Computed values

formula & symmetry & system & functional & result \\
\hline
Pb$_{2}$SnSTe$_{2}$ & I4/mmm, No. 139 & at a pressure of 3 GPa & hybrid DFT (HSE06) & computed smallest direct gap 0.357 eV \\
Ba$_{2}$BiVN$_{4}$ & P4mm, No. 99 & - & PET-MAD-S 1.6 (machine-learned potential) & shear modulus (Hill average) 23.04 GPa; Young's modulus (Hill average) 63.71 GPa; elastic constant C11 150.9 GPa; elastic constant C12 94.23 GPa; elastic constant C13 62.27 GPa; elastic constant C33 103.4 GPa \\